wurtzite gallium nitride [#186], Re_Ga, charge +2, spin 1, about C3v symmetry, nucleus: Ga with 4 N at 1.92 to 2.02 Å, 3.25 Å from the atom with the most spin, mean of 6 alike
functional: hybrid DFT (HSE06)
⁶⁹Ga quadrupolar coupling constant C_Q: 28.5 MHz
quadrupole asymmetry parameter: 0.21
spin density integrated over the atom's Voronoi cell: 0.014 electrons
spin-up minus spin-down s occupation in the atom's PAW sphere: 0.004 electrons
l = 1 component of the spin population in the atom's PAW sphere: 0.010 electrons
d-orbital spin population in the atom's PAW sphere: 0.001 electrons